DFT (r2SCAN) gives Hf2Pd2InSb [No. 122] a K0 of 131 GPa.
r²SCAN+rVV10 gives Ba2CaAg2S4 [No. 12] a K0 of 57 GPa.
r²SCAN+U predicts that Bi2MnCrO6 [No. 1] has a K0 of 116 GPa.
DFT (r2SCAN) predicts that YSc3P3 [No. 198] has a K0 of 98 GPa.